Computed values

ReB2 (R-3m), -1.6% biaxial strain in the (10-10) plane by BEEF-vdW -> mean density of states in a window of roughly ±0.2 eV centred on EF 0.289 states/eV per atom, E_strain 10.72 meV per atom, mean in-plane stress σ∥ (positive = tensile) -11.97 GPa
HgPb2S3 (C2/m) by SevenNet-l3i5 (machine-learned potential) -> V/N 26.3 Å3/atom